Calculated properties

Q: What does ωB97M-V/SMD//B3LYP-D4 with no outer waters give for [Pb(NH2OH)(OH)(H2O)4]+ (solvent: water) (distorted pentagonal pyramidal, singlet, ligand bound by 1 amine N, protonated at O on N; ligand, in any protonation state: hydroxylamine)?
A: The Wiberg bond index between Pb and the amine N of the ligand is 0.30, the bond order between lead and coordinated OH⁻ from Wiberg analysis is 0.52, the minimum lead–water Wiberg bond index is 0.11 and the max. WBI(Pb–OH2) is 0.19.